Calculated properties

ordered TiCl1.5Br1.5 [P-62m], Cl_{i}⁰ defect, relative to the pure elements, supercell of 24 atoms by r²SCAN+rVV10 (remark: doubtful: it includes the strain energy of another functional's geometry) => formation energy E_f 0.3 eV
Cu7BiO12 [Im-3], V_{Cu}⁰ defect (4-fold site), relative to the pure elements, supercell of 40 atoms by BEEF-vdW (remark: doubtful: it includes the strain energy of another functional's geometry) => formation energy E_f 4.2 eV
La2NiRuO6 [P21/c], (010) surface, 5.6 Å film by MACE-MPA-0 (machine-learned potential) => E_surf 1.1 J m⁻²
Pd3Cu5 [Cmmm] by SG4 => density of electronic states g(E) within roughly 0.4 eV on either side of the Fermi level 0.570 states/eV per atom